Calculated properties

| formula | space group | theory | remark | E_mix (ref. HfSe2 and TiSe2, both P-3m1) [meV/atom] |
|---|---|---|---|---|
| Hf3TiSe8 | P-3m1 | PET-OMAD-S (machine-learned potential) | doubtful: it includes the strain energy of another functional's geometry | 13.06 |